First-principles data

Within harmonic transition-state theory on rev-vdW-DF2, the reaction W(N(CH3)2)* → W(CH3NCH2)* + H* on Si-terminated tetragonal WSi2(112) (remark: this method missed its lab check on barriers; the barrier may be too low, as DFT didn't follow the whole path) is found to have a log10 of the forward rate constant in s⁻¹ (200 °C) of 4.7, a log10 of the forward rate constant in s⁻¹ (300 °C) of 6.1, a log10 of the forward rate constant in s⁻¹ (400 °C) of 7.1 and a log10 of the backward rate constant in s⁻¹ (300 °C, per site at unit coverages) of 5.2.

Within r2SCAN ΔSCF, an O atom (bonded to 1 Ti at 1.79 Å and 1 Hf at 1.99 Å with an angle of 148°; bonded to the added Ti; 4.2 Å into the monoclinic HfO2(010) from the electrode's outer plane) at Ti on Hf's site (3.3 Å into the monoclinic HfO2(010) from the electrode's outer plane) in a stack of monoclinic HfO2(010) sandwiched between TiN(001) electrodes (remark: atoms' shifts narrowly missed their lab check; one small model of the interface; the stack has a lower, rebuilt form; includes a wider rearrangement of the stack; the oxide's binding energies are probably too high) is found to have a core-level O 1s binding energy (from the Fermi level, calibrated to one measured line) of 530.94 eV.

The reaction O-H* + SiH(NMe2)3 → O-SiH(NMe2)2* + HNMe2 (first ligand exchange) on Si(100)-(2×1), with one OH and one H on each dimer, and every OH on the same side of the row (1.18 nm² cell) was studied in r2SCAN+rVV10, where its H-N distance at the transition state (a bond that the reaction forms) equals 1.07 Å, its Si-O distance at the transition state (a bond that the reaction forms) equals 2.45 Å, its O-H distance at the transition state (a bond that the reaction breaks) equals 1.53 Å and its Si-N distance at the transition state (a bond that the reaction breaks) equals 1.87 Å.

The reaction [C4H10O3P]H* + Hf(NEtMe)4 → [C4H10O3P]Hf(NEtMe)3* + HNEtMe (Hf(NEtMe)4 = tetrakis(ethylmethylamido)hafnium) at a full inhibitor layer of butylphosphonic acid (bound by BuPO3H2 → PC4H10O3* + ½ H2; 5.7 per nm²), less one molecule per cell, on bare Ru(0001) (1.57 nm² cell) was studied in r2SCAN+rVV10 (remark: not checked against measurements; a chelated product may be lower; a product has no bond to the surface, and might desorb; the reference layer relaxed to a lower form; the separated products may be too high), where its reaction energy (from the separated reactants to the separated products) equals -0.40 eV.

Within r2SCAN+rVV10//rev-vdW-DF2, the formation of SiCl* and an adsorbed chlorine atom from SiCl2* on silicon-terminated C49-type TiSi2(021) (Miller indices for a < c < b) (remark: the same calculation in rev-vdW-DF2 missed its lab check) is found to have an activation barrier from the adsorbed reactant of 0.60 eV and an energy of the transition state relative to the gas-phase reactant of -1.93 eV.

Within PBEsol on rescaled r2SCAN geometries, interstitial F in RuSi (Pm-3m) (most stable site, F next to 1 Si, host Si displaced off the lattice sites, F taken from F2 gas) (remark: not checked against measurements) is found to have a solution energy (without zero-point energy) of 2.63 eV and a solution energy (with zero-point energy from r2SCAN) of 2.68 eV.

Within rev-vdW-DF2, the reaction CH3C(CH2)N* + O* → CH3C(CH)N* + OH* on Mo(110) is found to have a C-H distance in the transition state (breaking bond) of 1.51 Å, a H-O distance in the transition state (forming bond) of 1.19 Å, a magnitude of the transition state's imaginary frequency (rigid slab) of 1270 cm-1, a net Bader charge on the adsorbate in the transition state of -2.05 e and a zero-point correction to the forward barrier of -0.11 eV.

Within optB88-vdW//r2SCAN+rVV10, bis(ethylcyclopentadienyl)ruthenium adsorbed on a full inhibitor layer of (diethylamino)trimethylsilane (bound by SiMe3(NEt2) + H* → SiC3H9* + C4H11N; 2.8 per nm²) on a-SiO2 with a surface OH coverage of 4.1 per nm² (simulation cell cross-section 1.45 nm²) (remark: not checked against measurements; one patch of a glass that a learned potential made; the slab has a lower form) is found to have a molecular adsorption energy (negative if bound) of -0.86 eV.

Within r2SCAN-D4//ωB97X-D3(BJ), gaseous Co(SiH3)(CO)2 (remark: a ground state's spin is unsure) is found to have an energy of the singlet relative to the triplet of -18.6 kJ/mol.

gaseous InCl(AsH3)⁻ (doublet, anion of: (arsine)chloroindium) was studied in ωB97X-D3(BJ), where its In-Cl distance equals 2.627 Å, its In-As distance equals 3.274 Å and its As-In-Cl angle equals 65 degrees.

w-AlN:In with In at 16.7% of cation sites ((0001) epitaxial film, +1% biaxial strain, alloy modeled by one Al40In8N48 SQS) was studied in DFT (LDA) (remark: not checked against measurements), where its lattice constant a equals 3.185 Å and its lattice constant c equals 5.041 Å.

polar orthorhombic (Pca21) Hf0.5Zr0.5O2 with Ga on 6.25% of the cation sites and compensating vacancies on 1.56% of the O sites ((001) film at +2% biaxial strain, one quasi-random Hf15Zr15Ga2O63 cell, single domain, axis 1 the long one and 3 along the polarization as counted from fluorite) was studied in r2SCAN+rVV10, where its clamped-ion piezoelectric constant e33 equals 0.52 C/m², its internal-strain part of the piezoelectric constant e33 equals -2.35 C/m² and its clamped-ion elastic constant C33 equals 419 GPa.

An In atom (bonded to 6 O; to 7 O without the defect; 2.63 Å from the defect) at an O vacancy holding one H (charge +1; as H on metal; the missing O was bonded to 4 In; nearest metals In at 2.0 Å, In at 2.3 Å, In at 2.6 Å, In at 2.7 Å and Ga at 3.4 Å) in a-InGaZnO (In:Ga:Zn = 10:1:1) was studied in DFT-r2SCAN (remark: not checked against measurements; a learned potential made the glass; without the cell's charged background, about 0.2 eV higher per unit of positive charge; with the core hole its sign may differ), where its initial-state In 1s binding-energy shift (relative to its element's mean in the defect-free film) equals 0.12 eV and its initial-state In 1s binding-energy shift (relative to the same atom without the defect) equals 0.07 eV.

Within PBE0-D3(BJ), gaseous Te(nPr)2 is found to have a Te-C distance (centre to ligand) of 2.148 Å, an intrinsic atomic orbital charge on the central Te of 0.24 e and a Bader charge on the central Te of 0.38 e.

gas-phase BH3⁺ production via e⁻ + BH3(AsH3) → BH3⁺ + AsH3 + 2e⁻ was studied in ωB97M-V//ωB97X-D3(BJ) (remark: not checked against measurements), where its thermochemical threshold energy at 0 K equals 12.48 eV.

Within DFT-HSE06, a defect pair of a substitutional Cl impurity at the O site and a vacant Al site in alpha-aluminum oxide (R-3c) (charge +1, spin 1/2, about C1 symmetry, nucleus: Al with 5 O at 1.77 to 2.05 Å and 1 Cl at 2.57 Å, 4.8 Å from the atom with the most spin) (remark: the ground state is unsure; the isotropic part lacks core polarization) is found to have an isotropic ²⁷Al hyperfine coupling a of -5.15 MHz and an axial ²⁷Al hyperfine coupling b (A∥ = a + 2b) of 0.71 MHz.

Pca21-phase ZrO2 doped with 12.5% Al and 6.25% Ti (cation-site basis) and containing 3.12% compensating O vacancies (O-site basis) (mechanically free, single SQS configuration Zr26Al4Ti2O62, uniform polarization flip, spacer layers turn polar and polar layers turn into spacers) was studied in DFT-r2SCAN (remark: the same calculation in r2SCAN+rVV10 missed its lab check; real films switch at far lower fields), where its intrinsic coercive field from the path's steepest slope (forward) equals 8.3 MV/cm and its intrinsic coercive field from the path's steepest slope (backward) equals 7.0 MV/cm.

Within DD-PBE0, H_i defect in amorphous In-Ga-Zn oxide, cation ratio In:Ga:Zn = 2:1:2 (avg. over sites) (remark: a learned potential made the glass; not checked against measurements; leaves out levels buried in the valence band, so may be too shallow; some of its traps are shallow in r2SCAN, and may ionise in a larger cell) is found to have a filled Kohn-Sham defect level relative to the conduction band minimum (charge -1, as a hydroxyl beside two trapped electrons) of -1.43 eV.

A surface Ni atom (bonded to 12 Ni; 1.7 Å below the surface's top heavy atom; one of 16 alike) of pristine nickel (100) substrate was studied in r2SCAN on r2SCAN+rVV10 geometries, where its Bader charge of Ni (ground state) equals 0.01 e, its Bader charge of Ni (with the core hole, counting its charge) equals 0.17 e, its local spin moment of Ni (ground state) equals 0.75 μB and its local spin moment of Ni (with the core hole) equals -0.04 μB.

Within LAK on r2SCAN geometries, an O atom (bonded to 3 In and 1 Zn; 3.32 Å from the defect) at interstitial H (charge -1; as H on metal; nearest metals In at 1.7 Å, Ga at 2.9 Å, In at 3.0 Å, In at 3.4 Å and In at 3.4 Å) in a-InGaZnO (In:Ga:Zn = 3:1:2) (remark: such values missed their lab check; a learned potential made the glass; usually not the lowest form at this charge) is found to have a quadrupole coupling C_Q of ¹⁷O of 2.16 MHz.

Within RPBE-D3//r2SCAN+rVV10, NH3 adsorbate on NH2/NH-terminated β-Si3N4(10-10) (4.5 NH2 nm⁻², 4.5 NH nm⁻²) (non-dissociative adsorption, θ = 0.76 nm⁻²) (remark: not checked against measurements) is found to have an adsorption energy (negative if bound) of -0.39 eV.

the gas-phase dissociative ionization e⁻ + ZnEt(OH) → Zn(OH) + C2H5⁺ + 2 e⁻ was studied in CCSD(T)//ωB97X-D3(BJ) (remark: not checked against measurements), where its thermochemical threshold energy at 0 K equals 11.21 eV.

Within LAK, sodium (P63/mmc) (r2SCAN-relaxed structure) is found to have a mean Fermi velocity of 11.2 ×10⁵ m/s.

a Si dangling bond (backed by two Ge and one Si) with As in place of the Si near the interface of HfO2/SiO2 on Si0.75Ge0.25(001) strained to Si (lower Si0.75Ge0.25 (001) face against SiO2, interface 4, 0.6 Å into Si0.75Ge0.25) was studied in HISS (remark: one site in one model; shallow levels aren't counted), where its stable charge across the gap of Si0.75Ge0.25 equals 0.00 e.